DFT results

crystal  space group  functional  formation energy [eV atom⁻¹]
CoNbTaTi  F4̄3m  DFT-r2SCAN  0.0